DFT results

## NaAlS2 (I-42d)
HSE06+D3 results
average volume per atom: 21 Å³ per atom

## SnBi (I-4m2)
r2SCAN+rVV10 results
formation enthalpy: 0.1 eV/atom

## Na6Hf2O7 (P-1)
r2SCAN results
average volume per atom: 13 Å³ per atom

## Ba3Fe2O6 (P21/c)
r2SCAN+U results
average volume per atom: 20 Å³ per atom